Simulation summary

At the SevenNet-l3i5 (machine-learned potential) level, the point defect N_{As}[0] in AlIn2N2As in Imm2, No. 44 (30-atom cell, from the pure elements) shows a formation energy of -0.32 eV.

At the DFT-PBEsol level, Bi3Sr8SbO2 in Amm2, No. 38 (remark: doubtful: a reported test of magnetic order or of stability may not show what is said of it) shows an excess enthalpy over a mechanical mixture of I4/mmm Sr4Bi2O and I4/mmm Sr4Sb2O of -1.663 meV atom⁻¹.

At the SevenNet-0 (machine-learned potential) level, Ba2Sc2O2Te3 in C2/m shows a θD from elastic constants of 198.4 K.

According to DFT-r2SCAN, In3AgAu6 in P2_1/m, No. 11 has a formation energy of -0.17 eV atom⁻¹.

According to DFT-HSE06, AuRbCsP in Amm2, No. 38 has a calculated widest gap in the density of states around EF of 1.285 eV and a calculated energy gap between occupied and unoccupied states of 1.285 eV.

At the rev-vdW-DF2 level, a (10-10)-oriented IrLa2 surface in P-3m1, No. 164 (3.6 Å film) shows an E_vac − EF of 3.17 eV.

According to DFT-r2SCAN, a (0 1 0)-oriented CrMo4W4 surface in Fmmm, No. 69 (18.7 Å film) has a N(E) within ~0.2 eV of EF of 0.611 states/eV per atom.

According to DD-RSH-CAM, the point defect Te_{I} in NaH2I in P2_1/m, No. 11 (1 in 8) has a calculated energy gap between occupied and unoccupied states of 3.102 eV, a total magnetic moment per cell of 1 Bohr magnetons and a maximum local spin moment of 0.592 Bohr magnetons.

According to DFT-HSE06, ordered Ga0.5Al0.5P0.25As0.75 in Amm2, No. 38 has a calculated widest gap in the density of states around EF of 1.968 eV and a calculated energy gap between occupied and unoccupied states of 1.968 eV.

According to r2SCAN-L, the point defect Sn_{Al} in AlNiTa4 in P4/mcc, No. 124 (1 in 4) (remark: doubtful: it includes the strain energy of another functional's geometry) has a substitution energy E_sub of 1.14 eV.

According to r2SCAN+rVV10, the point defect V_{Nb}[0] in Co7Rh2NbTa2 in P4mm, No. 99 (48-atom cell) has a N(E) within ~0.4 eV of EF of 0.974 states/eV per atom.

According to DFT-r2SCAN, the (111) surface of Co3Ni in Pm-3m (6.0 Å film) has a maximum local spin moment of 1.979 Bohr magnetons.

According to RS-DDH, cinnabar-type CdTe in P3121 has a calculated widest gap in the density of states around EF of 0.695 eV and a calculated energy gap between occupied and unoccupied states of 0.695 eV. In experiments on CdTe (F-43m), the band gap is 1.56 eV (bulk).

At the r2SCAN-L level, the point defect Nb_{Ta}[0] (site 2 of 2) in VNb3Ta2C3 in P3m1, No. 156 (36-atom cell, from the pure elements) (remark: doubtful: it includes the strain energy of another functional's geometry) shows a formation energy of 0.16 eV.

At the DFT-PBEsol level, a (1 0 0)-oriented WHfO4 surface in P4/nmm, No. 129 (5.3 Å film) (remark: doubtful: the cells may differ in a second way, such as a distortion that only some of them made, so their differences needn't come from the stated change) shows a N(E) within ~0.2 eV of EF of 0.577 states/eV per atom.

According to DFT (LDA), the (110) surface of Ag2GeS2Se in Cmc21 (6.0 Å film) has an IP of 5.80 eV.

According to GW (G0W0@HSE06), the point defect O_{i}[0] in Sn3HfO8 in Cm, No. 8 (36-atom cell) has a calculated widest gap in the density of states around EF of 4.853 eV and a calculated energy gap between occupied and unoccupied states of 4.853 eV.

At the SevenNet-l3i5 (machine-learned potential) level, the point defect V_{Fe}[0] in FeCl4 in Cmmm, No. 65 (40-atom cell, Fe-rich) (remark: doubtful: it includes the strain energy of another functional's geometry) shows a formation energy of 4.86 eV.

At the DFT-r2SCAN level, a (1 0 0)-oriented Ag2NaCl3 surface in I4/mmm, No. 139 (7.8 Å film) shows an EA of 3.42 eV.

At the DFT-HSE06 level, Sn11Si in C2 shows a mean atomic volume of 29.6 A^3/atom.

According to PBEsol+DMFT, full-Heusler SnRu2Mn (remark: not the ground state) has a largest screened d-shell local moment in the paramagnetic phase of 3.454 Bohr magnetons and a largest instantaneous d-electron local moment of 3.649 Bohr magnetons.

According to DFT-r2SCAN, a neutral H interstitial in YAu8Al4 in C2/m (26-atom cell) has a largest host-atom relaxation distance of 0.372 Å.

According to DFT-PBEsol, a sheet of PtVSe4 (remark: doubtful) has an E_vac − EF of 4.62 eV.

At the PET-OMat-S (machine-learned potential) level, a substitutional vanadium impurity in bcc Fe (1 in 32) shows a substitution energy E_sub of -0.60 eV.